DFT results

r2SCAN on r2SCAN+rVV10 geometries predicts that 2H-WS$_{2}$:Mn (P63/mmc, [Mn] = 7.7×10²⁰ cm⁻³, 4.17% of W sites) (3D bulk layered phase, charge-neutral ordered dopants, undoped r2SCAN+rVV10 cell, mm2 dopant site, no spin-orbit) (remark: not checked against measurements; another form is close in energy, and other methods may prefer it; the valence band edge is ill-defined) has an average minority-spin Mn d-level energy in the conduction band above the valence-band edge of 1.49 eV, a lower band edge of the minority-spin Mn d states inside the conduction band, above E$_{V}$ of 0.95 eV, a maximum energy of the minority-spin Mn d level within the conduction band above the VBM of 1.88 eV, an occupancy of the minority-spin Mn d level in the conduction band of 0.0 % and a Mn site projection of the spin-minority Mn d-derived conduction-band state of 49 %.
LAK on r2SCAN geometries predicts that heavily manganese-doped silicon (Fd-3m, 3.12% of sites substituted, 1.5×10²¹ cm⁻³) (periodic charge-neutral doping, pristine r2SCAN lattice constants, SOC not included) (remark: not checked against measurements; its carriers are neither clearly free nor bound; the valence band edge is ill-defined) has an average minority-spin Mn d-level energy in the conduction band above the valence-band edge of 1.97 eV, a lower band edge of the minority-spin Mn d states inside the conduction band, above E$_{V}$ of 1.09 eV, a maximum energy of the minority-spin Mn d level within the conduction band above the VBM of 3.41 eV, an occupancy of the minority-spin Mn d level in the conduction band of 0.0 % and a Mn site projection of the spin-minority Mn d-derived conduction-band state of 58 %.